{"formula": "MgBe2N2", "sg": "P-3m1", "case": "at 3 GPa", "xc": "GGA-PBEsol", "lowest optical phonon at the zone centre (negative if imaginary) [cm⁻¹]": 336.0, "mean lattice thermal conductivity at 300 K [W/(m K)]": 45.28, "lattice thermal conductivity across the c axis at 300 K [W/(m K)]": 52.43, "lattice thermal conductivity along the c axis at 300 K [W/(m K)]": 31.00, "mean lattice thermal conductivity at 300 K with a single isotope of each element [W/(m K)]": 47.73}